First-principles data

1. Sn2Re2AsS7 (P3m1), dopants close together: PET-OMat-S (machine-learned potential) (remark: doubtful: it includes the strain energy of another functional's geometry) E_int of the pair (< 0 for attraction) 0.197 eV
2. Mg4Ge4SN7 (P1), middle pair: optB86b-vdW (remark: doubtful: it includes the strain energy of another functional's geometry) E_int of the pair (< 0 for attraction) -0.466 eV
3. Zr4Nb2CN5 (P3m1), widely separated impurity pair: rSCAN (remark: doubtful: it includes the strain energy of another functional's geometry) E_int of the pair (< 0 for attraction) -0.602 eV
4. Ga15Ge2As10Sb3 (P1), widely separated impurity pair: PBE (remark: doubtful: it includes the strain energy of another functional's geometry) E_int of the pair (< 0 for attraction) -0.001 eV
5. Ga8As7S (Cm), dopants close together: SevenNet-0+D3(BJ) (machine-learned potential) E_int of the pair (< 0 for attraction) 0.106 eV
6. GaAl6SiAs8 (Pmm2), far pair: GFN1-xTB (tight binding) (remark: doubtful: it relaxed to a cell whose proportions differ from the given one's by over 8%) E_int of the pair (< 0 for attraction) -0.495 eV
7. Zn7InS8 (P3m1), widely separated impurity pair: PBE (remark: doubtful: it includes the strain energy of another functional's geometry) E_int of the pair (< 0 for attraction) -0.610 eV
8. Sc6Ga2CN7 (R-3m), middle pair: r²SCAN E_int of the pair (< 0 for attraction) -0.082 eV
9. InGa7Sb8 (P-4m2), widely separated impurity pair: MACE-MPA-0+D3(BJ) (machine-learned potential) E_int of the pair (< 0 for attraction) 0.006 eV
10. Y6Sc6In3Si2N13 (P1), widely separated impurity pair: PBEsol E_int of the pair (< 0 for attraction) -0.833 eV
11. Ta2Pt2S5ClSe2 (P3m1), widely separated impurity pair: LDA (remark: doubtful: it includes the strain energy of another functional's geometry) E_int of the pair (< 0 for attraction) -1.121 eV
12. In7Sb7S7P2Te12 (P1), middle pair: PBEsol+D3 (remark: doubtful: it includes the strain energy of another functional's geometry) E_int of the pair (< 0 for attraction) 0.538 eV